DFT results

When CaRu2C2 [Fddd] is calculated with DFT-LDA (remark: doubtful: it includes the strain energy of another functional's geometry), the formation energy per atom is -0.10 eV per atom. When Al3N2As [I-4m2] is calculated with PET-MAD-S 1.6 (machine-learned potential) (remark: without LO-TO splitting), the highest phonon wavenumber at q = 0 (without LO–TO splitting) is 644 cm⁻¹. When Ta₃Rh₅ [Cmmm, orthorhombic] (under biaxial strain of -0.8% in the (001) plane) is calculated with HSE, the calculated E_gap is 0.00 eV. When CaAu₃B [P6̄m2, hexagonal] is calculated with r²SCAN, the ρ0λ along c is 8.100 10⁻¹⁶ Ω m². We ran MS-B86bl on Lu₃Pd₆Ag₂Au [C2/m, monoclinic] and found that its density of states N(E) averaged over approximately EF ± 0.4 eV is 0.302 states/eV per atom. When BaCd₂ [Fd3̄m, cubic] is calculated with GGA-PBEsol, the density of states N(E) averaged over approximately EF ± 0.2 eV is 0.980 states/eV per atom, the modulus of rigidity (Hill average) is 13.41 GPa, the E_Hill is 35.61 GPa, the elastic stiffness constant C11 is 57.55 GPa, the elastic stiffness constant C12 is 22.91 GPa and the elastic stiffness constant C44 is 11.29 GPa. We ran PET-OMAD-S (machine-learned potential) on GaAl₂P₂As [Imm2, orthorhombic] and found that its modulus of rigidity (Hill average) is 41.01 GPa, its E_Hill is 104.3 GPa, its ν (Hill average) is 0.272, its HV (empirical estimate) is 6.193 GPa, its polycrystalline P-wave velocity is 6.196 km s⁻¹ and its polycrystalline shear wave velocity is 3.468 km s⁻¹. We ran GGA-PBEsol on Ba₂Zn₂Sb₂O [P6₃/mmc, hexagonal] and found that its elastic Debye temperature θD is 259.2 K.